DFT results

With HSE06 (relaxed in HSE06), we obtain for low-density amorphous InGaZnO<sub>4</sub> (4.75 g/cm³) with one O atom replaced by F (on O site, pre-defect bond distances to Zn/In/In = 2.06/2.07/2.09 Å) (remark: a learned potential made the glass; not checked against measurements; one site in one model) an energy of reaction of ½F<sub>2</sub> with the oxygen vacancy of charge 0 to give a filled site of charge +1 (Fermi level at the bottom of the conduction band, negative if energetically favourable) of -3.16 eV and an energy of reaction of ½F<sub>2</sub> with the oxygen vacancy of charge +2 to give a filled site of charge +1 (Fermi level at the bottom of the conduction band, negative if energetically favourable) of -4.46 eV.